Simulation summary

Pd5Mn2Mg (I4/mmm, #139) was studied in DFT (r2SCAN), where its reflectance at 450 nm equals 62 %, its reflectance at 550 nm equals 63 %, its reflectance at 633 nm equals 62 % and its reflectance at 650 nm equals 63 %.